YSO (space group Cmce) by GGA-PBEsol → lowest optical phonon at the zone centre (negative if imaginary) 74.26 cm⁻¹, mean electronic relative permittivity 6.402, mean lattice thermal conductivity at 300 K 5.077 W/(m K), mean lattice thermal conductivity at 300 K with a single isotope of each element 5.090 W/(m K), long-wavelength refractive index (mean over directions) 2.530
Ru2CuAl9 (space group P-3m1) by HSE12s → lowest optical phonon at the zone centre (negative if imaginary) 100.4 cm⁻¹